Computed values

Task: estimate the PBEsol result for InGa2As2Sb (space group Cm, No. 8).
Answer: Hill-averaged shear modulus G_H 32.33 GPa, E_VRH 81.75 GPa, Poisson's ratio from the Hill-averaged bulk and shear moduli 0.264, H_V (empirical estimate) 4.883 GPa, speed of sound (longitudinal, polycrystalline) 4.271 km s⁻¹ and S-wave velocity of the polycrystalline material 2.418 km s⁻¹

Task: estimate the GAM result for Rh substituting for Pt in Pt2CuAl (space group P4/mmm) (1 in 16).
Answer: substitutional energy 0.17 eV

Q: What does LDA give for a neutral Ga vacancy in defect stannite ZnGa2Se4 (space group I-42m) (35-atom cell) (remark: doubtful: the moment doesn't fit the electron count, so bands are partly filled on this k-mesh)?
A: The total magnetic moment per cell is 0.775 μ_B and the maximum spin magnetic moment on a single atom is 0.142 μ_B.

Q: What does HSEsol give for the (11-20) facet of W2MoCrN4 (space group P-6m2, No. 187) (d_slab = 7.0 Å)?
A: The workfunction is 4.49 eV.

Q: What does LDA give for the (1 1 0) facet of Ta4MoCr (space group P4/mmm, No. 123) (d_slab = 11.2 Å)?
A: The workfunction is 4.86 eV.

Task: estimate the PBEsol result for SrLa4Se5 (space group I4/mmm).
Answer: volume per atom 27.6 A^3/atom

Q: What does LDA give for the (1 1 0) facet of Na2LiRhH6 (space group Fm-3m, No. 225) (d_slab = 10.2 Å) (remark: doubtful: it includes the strain energy of another functional's geometry)?
A: The surface energy γ is 0.62 J/m2.

Task: estimate the r2SCAN+D3(BJ)-ATM result for Ti4Zn2AlGa5 (space group Cm).
Answer: density of electronic states g(E) within roughly 0.4 eV on either side of the Fermi level 0.412 states/eV per atom

Task: estimate the r2SCAN result for a neutral H interstitial in Ir2Ga (space group P2/m) (24-atom cell).
Answer: maximum host-atom displacement 0.141 Å

Task: estimate the HSE06 result for the (1 0 0) facet of Cd6SSe4Te (space group C2, No. 5) (d_slab = 12.9 Å).
Answer: surface energy γ 0.30 J/m2

Task: estimate the MS-B86bl result for aluminum-site indium in Fe4AlSi3 (space group P4/mmm, No. 123) (sublattice concentration 1/4) (remark: doubtful: it includes the strain energy of another functional's geometry).
Answer: substitutional energy 3.16 eV

Task: estimate the PBEsol result for MgZnSe2 (space group Cm).
Answer: S-wave velocity of the polycrystalline material 2.180 km s⁻¹ and θ_D from elastic constants 251.8 K

Task: estimate the PBEsol+DMFT result for Rb2CuAuCl2Br4 (space group I4/mmm, No. 139).
Answer: largest long-lived d-shell local moment in the paramagnetic state 0.000 μ_B and maximum equal-time d-shell moment 0.257 μ_B

Task: estimate the HSE06 result for the (1 1 0) facet of Ta8Nb3 (space group C2/m, No. 12) (d_slab = 13.3 Å).
Answer: calculated energy gap 0.00 eV

Q: What does SevenNet-l3i5 (machine-learned potential) give for a neutral Cr vacancy in CrMnCoSi (space group F-43m) (32-atom cell, from the pure elements)?
A: The E_f is 1.00 eV.

Task: estimate the PBEsol result for Zr2Ge (space group I4/mcm, No. 140).
Answer: density of electronic states g(E) within roughly 0.4 eV on either side of the Fermi level 0.580 states/eV per atom

Task: estimate the PBEsol result for Co3NiCu3 (space group Fmm2, No. 42).
Answer: density of electronic states g(E) within roughly 0.4 eV on either side of the Fermi level 0.923 states/eV per atom, spin polarization ratio near the Fermi energy -56.29 % and maximum spin magnetic moment on a single atom 1.625 μ_B

Task: estimate the HSE06 result for the (0 0 1) facet of Rh2MoO6 (space group P4_2/mnm, No. 136) (d_slab = 13.5 Å) (remark: doubtful).
Answer: calculated direct band gap 0.693 eV

Q: What does r2SCAN give for Fr2RbLuF6 (space group Fm-3m, No. 225)?
A: The electron band mass is 0.41 m_e.

Task: estimate the PBEsol+DMFT result for BaPdCuSb2 (space group P4/nmm, No. 129).
Answer: largest long-lived d-shell local moment in the paramagnetic state 0.009 μ_B, maximum equal-time d-shell moment 0.674 μ_B and quasiparticle mass enhancement 1/Z 1.007

Q: What does r2SCAN+SOC give for a neutral magnesium vacancy defect (site 2 of 3) in SrMg5 (space group P4/mmm, No. 123) (54-atom host supercell, Mg-rich regime) (remark: doubtful: it includes the strain energy of another functional's geometry)?
A: The E_f is 0.66 eV.

Q: What does r2SCAN give for Ni3PtAg2Cu2Al8 (space group Fmm2)?
A: The volume per atom is 13.7 A^3/atom.

Q: What does r2SCAN give for Ta2WN3 (space group P-6m2, No. 187)?
A: The density of electronic states g(E) within roughly 0.2 eV on either side of the Fermi level is 0.355 states/eV per atom.

Task: estimate the HSE06 result for a neutral niobium vacancy defect (site 4 of 5) in Nb12Pd3In (space group Pmmm, No. 47) (32 atoms per supercell, pure elements as reference) (remark: doubtful: it includes the strain energy of another functional's geometry).
Answer: E_f 2.60 eV